* Co3Fe2Pt3 (P-4m2, tetragonal), neutral iron-on-cobalt antisite (next to 4 Co, 4 Fe and 4 Pt), 32-atom cell: PBE mean outward shift of the defect site's first shell of neighbours 0.017 Å, largest shift of a host atom 0.046 Å
* As2In4PSb (R3m, rhombohedral), neutral phosphorus-on-antimony antisite, 32-atom cell: PBEsol mean outward shift of the defect site's first shell of neighbours -0.179 Å, largest shift of a host atom 0.219 Å
* CdNiO2 (R-3m, rhombohedral), neutral oxygen vacancy, 32-atom cell: PBEsol mean outward shift of the defect site's first shell of neighbours -0.091 Å, largest shift of a host atom 0.130 Å
* A15 Nb3Pt (Pm-3n), neutral Nb-on-Pt antisite, 32-atom cell: PBEsol mean outward shift of the defect site's first shell of neighbours 0.011 Å, largest shift of a host atom 0.015 Å
* C5Si4Sn (I-4, tetragonal), neutral silicon vacancy, 30-atom cell: PBEsol mean outward shift of the defect site's first shell of neighbours 0.210 Å, largest shift of a host atom 0.230 Å
* FeMn (Pm-3m, cubic), neutral iron vacancy, 32-atom cell: PBEsol mean outward shift of the defect site's first shell of neighbours -0.075 Å, largest shift of a host atom 0.075 Å
* GeSiTi (F222, orthorhombic), neutral titanium vacancy (next to 6 Ge and 4 Si), 36-atom cell: PBEsol mean outward shift of the defect site's first shell of neighbours -0.049 Å, largest shift of a host atom 0.119 Å
* AsGaInSb (P3m1, trigonal), neutral arsenic vacancy (next to 4 In), 36-atom cell: PBE mean outward shift of the defect site's first shell of neighbours -0.362 Å, largest shift of a host atom 0.434 Å
* Fe4ScY (F-43m, cubic), neutral scandium vacancy, 24-atom cell: PBEsol mean outward shift of the defect site's first shell of neighbours 0.004 Å, largest shift of a host atom 0.383 Å
* KO8Rb2Ta (I-42m, tetragonal), neutral rubidium vacancy, 24-atom cell: PBEsol mean outward shift of the defect site's first shell of neighbours 0.034 Å, largest shift of a host atom 0.100 Å
* Al2AsGa6P7 (P3m1, trigonal), neutral gallium vacancy (site 5 of 6), 48-atom cell: r2SCAN mean outward shift of the defect site's first shell of neighbours -0.157 Å, largest shift of a host atom 0.314 Å
* Li3Mg2 (P-1), neutral Mg vacancy, 35-atom cell: PBE mean outward shift of the defect site's first shell of neighbours -0.079 Å, largest shift of a host atom 0.620 Å
* 3C-CSi (F-43m, cubic), neutral silicon-on-carbon antisite, 54-atom cell: PBEsol mean outward shift of the defect site's first shell of neighbours 0.243 Å, largest shift of a host atom 0.243 Å
* C5Mo3W2 (P-6m2, hexagonal), neutral tungsten vacancy, 40-atom cell: PBE mean outward shift of the defect site's first shell of neighbours 0.086 Å, largest shift of a host atom 0.109 Å
* HfSi8Ti3 (Amm2, orthorhombic), neutral titanium vacancy (site 2 of 2), 36-atom cell: r2SCAN mean outward shift of the defect site's first shell of neighbours -0.094 Å, largest shift of a host atom 0.156 Å
* GeSiSn (P3m1, trigonal), neutral silicon vacancy (next to 3 Si and 1 Sn), 24-atom cell: r2SCAN mean outward shift of the defect site's first shell of neighbours -0.476 Å, largest shift of a host atom 2.019 Å
* Pt4Se5Te3 (P3m1, trigonal), neutral platinum-on-tellurium antisite (site 2 of 3), 36-atom cell: PBE+D3(BJ) mean outward shift of the defect site's first shell of neighbours -0.100 Å, largest shift of a host atom 0.247 Å
* Al2InN3 (P3m1, trigonal), neutral aluminum vacancy (site 3 of 4), 48-atom cell: r2SCAN mean outward shift of the defect site's first shell of neighbours 0.197 Å, largest shift of a host atom 0.269 Å
* Sr3CaSi8 (R32), neutral Si vacancy (site 1 of 2), 24-atom cell: r2SCAN mean outward shift of the defect site's first shell of neighbours -0.044 Å, largest shift of a host atom 0.568 Å
* sudburyite (PdSb) (P63/mmc, hexagonal), neutral antimony-on-palladium antisite, 32-atom cell: PBEsol mean outward shift of the defect site's first shell of neighbours 0.131 Å, largest shift of a host atom 0.181 Å
* tetragonal perovskite BaO3Ti, neutral barium vacancy, 40-atom cell: PBE mean outward shift of the defect site's first shell of neighbours 0.046 Å, largest shift of a host atom 0.073 Å
* Al2AsIn2Sb3 (Pm, monoclinic), neutral aluminum-on-indium antisite (site 4 of 4), 32-atom cell: r2SCAN mean outward shift of the defect site's first shell of neighbours -0.118 Å, largest shift of a host atom 0.119 Å
* N3Sc2Y (P-3m1, trigonal), neutral yttrium vacancy, 24-atom cell: PBEsol mean outward shift of the defect site's first shell of neighbours 0.135 Å, largest shift of a host atom 0.139 Å
* Al5Co2 (P63/mmc, hexagonal), neutral aluminum-on-cobalt antisite (6-fold site), 28-atom cell: r2SCAN mean outward shift of the defect site's first shell of neighbours 0.111 Å, largest shift of a host atom 0.115 Å
* BiHg2Li (Fm-3m, cubic), neutral lithium-on-mercury antisite, 32-atom cell: PBEsol mean outward shift of the defect site's first shell of neighbours 0.078 Å, largest shift of a host atom 0.193 Å
* NbWTi2O8 (Cmmm), neutral O vacancy (next to 2 Ti and 1 W), 24-atom cell: PBEsol mean outward shift of the defect site's first shell of neighbours -0.166 Å, largest shift of a host atom 0.516 Å
* AlGaInN3 (P3m1, trigonal), neutral nitrogen vacancy (next to 3 Al and 1 Ga), 36-atom cell: PBEsol mean outward shift of the defect site's first shell of neighbours 0.060 Å, largest shift of a host atom 0.180 Å
* WTiIr2O8 (Immm), neutral O vacancy (next to 2 Ir and 1 W), 24-atom cell: r2SCAN mean outward shift of the defect site's first shell of neighbours -0.082 Å, largest shift of a host atom 0.110 Å
* C2SiSn (P3m1, trigonal), neutral tin vacancy (site 2 of 2), 32-atom cell: PBEsol mean outward shift of the defect site's first shell of neighbours 0.061 Å, largest shift of a host atom 0.077 Å
* Ge2Si3Sn (P3m1, trigonal), neutral germanium-on-tin antisite, 24-atom cell: PBEsol mean outward shift of the defect site's first shell of neighbours -0.117 Å, largest shift of a host atom 0.139 Å
* FeTaS4 (P-6m2), neutral S vacancy (next to 3 Ta), 24-atom cell: PBE+D3(BJ) mean outward shift of the defect site's first shell of neighbours 0.142 Å, largest shift of a host atom 0.289 Å
* As2Be2Mg (P-3m1, trigonal), neutral beryllium vacancy, 45-atom cell: r2SCAN mean outward shift of the defect site's first shell of neighbours 0.039 Å, largest shift of a host atom 0.117 Å